Compound & Space group & Case & Method & Remark & Result \\
\hline
Mn8N & - & (111) slab, thickness ≈ 8 Å, Ni substituted for the outermost Mn & GGA-PBEsol & - & mean density of states in a window of roughly ±0.2 eV centred on EF 1.372 states/eV per atom; spin polarization near the Fermi level 6.72 %; maximum local spin moment 1.870 Bohr magnetons \\
In5AsSb4 & Cm & neutral vacancy on the Sb sublattice (V(Sb)) (site 2 of 2), 30-atom simulation cell, with respect to the elemental phases & HSE06 & doubtful: it includes the strain energy of another functional's geometry & formation enthalpy 2.84 eV \\
BeZnS2 (100) & Pna21 & 6.2 Å thin film & r²SCAN & - & ionization potential (IP) 6.52 eV \\
Ge2SnF8 & - & neutral Sn antisite on the Ge site (Sn(Ge)) in a sheet, 33-atom simulation cell, with respect to the elemental phases & LDA & doubtful: it includes the strain energy of another functional's geometry & formation enthalpy -0.72 eV \\